ZrRuI₆ (space group #157), Ti incorporated on the Zr sublattice, 1 in 6 by r2SCAN+D3(BJ) => substitution energy 1.1 eV
NiAlP(110) (space group #216), 7.7 Å film by DFT-LDA => computed band gap 0.0 eV
CaMg3O8 (space group R-3) by HSE06 hybrid DFT => computed band gap 5.6 eV
Ti₃Co₂Ru₂Al (space group #12) by r2SCAN meta-GGA => density of states within about 0.4 eV of the Fermi energy 0.362 states/eV per atom, spin polarization near the Fermi level 64.62 %, largest atomic spin magnetic moment 1.085 Bohr magnetons, alloy formation enthalpy from the I4/mmm parent compounds Ti₃Ru₄Al and Ti₃Co₄Al 21.36 meV per atom
Fe₂PdNi₆, film, in (001) orientation,, about 7 Å thick (on the ordered crystal's own axes) by DFT-LDA => electron work function 4.3 eV
Mg₃HfTiMnN₆ (space group #5) by r2SCAN meta-GGA => magnetic moment per atom 0.2 Bohr magnetons per atom
ilmenite ZnSnO₃(0001), 18.7 Å film by DFT (PBEsol) => specific surface energy 0.5 J/m²
In₆PSb₅ (space group #12) by r2SCAN meta-GGA => density of states within about 0.4 eV of the Fermi energy 0.520 states/eV per atom
pyrite-type PdN₂, Ta incorporated on the Pd sublattice, 1 in 16 by optB88-vdW (remark: doubtful: it includes the strain energy of another functional's geometry) => substitution energy -1.2 eV
β-Y₂NCl₃ (space group #12), I incorporated on the Cl sublattice (site 2 of 3), 1 in 18 by PET-OMAD-S (machine-learned potential) => substitution energy 1.4 eV
ZrIrCuAl(110) (space group #216), 8.9 Å film by HSE06 hybrid DFT => density of states within about 0.2 eV of the Fermi energy 0.401 states/eV per atom
HgPo (space group #152) by HSE06 hybrid DFT => computed largest energy gap near the Fermi level 0.596 eV, computed E_LUMO − E_HOMO 0.596 eV